DFT results

NaCuZrS3 (Cmcm), hole transport | r²SCAN with spin–orbit coupling (remark: The undoped crystal's own electrons and holes change the coefficient by 10 μV/K or more up to 10¹⁸ per cm³ at 600 K and up to 10¹⁹ at 900 K, and the second set's often at heavier doping and lower temperature too. Those values hang on the gap, and on giving electrons and holes the same relaxation time. r2SCAN usually makes a gap too narrow. HSE06 gives these bands a gap of 1.40 eV) | Seebeck coefficient at 600 K (doping 1e+18 per cm³): 602 μV/K | Seebeck coefficient at 600 K (doping 1e+19 per cm³): 415 μV/K | Seebeck coefficient at 600 K (doping 1e+20 per cm³): 218 μV/K | Seebeck coefficient at 600 K (doping 1e+21 per cm³): 67 μV/K
RbTbS2 (R-3m), electrons | HSE06 | Seebeck coefficient at 600 K (doping 1e+18 per cm³): -618 μV/K | Seebeck coefficient at 600 K (doping 1e+19 per cm³): -420 μV/K | Seebeck coefficient at 600 K (doping 1e+20 per cm³): -229 μV/K | Seebeck coefficient at 600 K (doping 1e+21 per cm³): -79 μV/K